DFT results

1. InGaZnO4 in the amorphous phase, O atom (neighbours Ga at 1.91 Å (which has 4 O), Zn at 2.09 Å (5 O), Zn at 2.12 Å (4 O), In at 2.17 Å (5 O); 2.63 Å from the defect) at an O vacancy holding one H (charge +1; as H on metal; the missing O was bonded to 2 In and 2 Zn; nearest metals In at 2.0 Å, Zn at 2.2 Å, Zn at 2.2 Å, In at 2.6 Å and Zn at 3.2 Å): r2SCAN ΔSCF (remark: not checked against measurements; a learned potential made the glass; without the cell's charged background, about 0.2 eV higher per unit of positive charge) O 1s core-level shift (CLS) from the mean O binding energy in the pristine film 0.45 eV